Computed values

| formula | system | method | remark | activation energy of non-dissociative desorption at 250 °C (Arrhenius) [eV] | log10[k_des,mol (s⁻¹)] at 150 °C | log10[k_des,mol (s⁻¹)] at 250 °C | log10[k_des,mol (s⁻¹)] at 350 °C | log10[k_des,mol (s⁻¹)] at 450 °C |
|---|---|---|---|---|---|---|---|---|
| amorphous SiO2 with 4.1 OH per nm² | Si2H6 adsorbed, 1.45 nm² cell | transition-state theory on ωB97M-V//r2SCAN+rVV10 | not checked against measurements; one patch of a glass that a learned potential made; the slab has a lower form | 0.45 | 10.0 | 11.0 | 11.7 | 12.2 |